First-principles data

PBEsol ΔSCF on r2SCAN+rVV10 geometries gives a surface Al atom (bonded to F and 4 O, and to Cl of the adsorbate; 1.9 Å below the adsorbate-free surface's top heavy atom) beside intact adsorbed Cl2 on amorphous Al2O3 surface at a coverage of 7.2 F atoms per nm² (surface concentration Γ = 0.90 nm⁻²) (remark: its lab check passed, but had no case like this; one small patch, and a learned potential made the glass; the surface is metastable, as it has a lower form) an Al 2p3/2 binding energy shift relative to the substrate peak of 0.67 eV.